At the RPBE + dilute-defect thermodynamics level, ZrSi2 (space group Cmcm) (0.2 at.% excess Zr) (remark: the same calculation in r2SCAN missed its lab check on diffusion in compounds) shows an effective Arrhenius activation energy at 300 °C for vacancy-mechanism diffusion along [010] via V_Si, vacancy formation included of 1.50 eV and an apparent activation energy for b-axis diffusion at 300 °C, Si interstitial mechanism, formation plus migration of 5.02 eV.